DFT results

vdW-DF-cx run on TaWS3Se in Cm, sheet, 3 layers (remark: doubtful) finished: work function φ = 5.9 eV
PBEsol+D3(BJ) run on In2Al2PAs3 in Pmm2, P-site Si, 1 in every 4 substituted finished: calculated largest eigenvalue gap in the neighborhood of the Fermi level = 0.746 eV, calculated highest occupied to lowest unoccupied eigenvalue gap = 0.000 eV
SOGGA run on Cr2O3 in Immm, (010)-oriented surface, 5.8 Å thin film (remark: not the ground state) finished: largest single-site spin moment (m_max) = 2.886 μB
vdW-DF2 run on AuSbTe in C2/c, (110) surface, 4.2 Å film finished: E_vac − E_CBM = 4.1 eV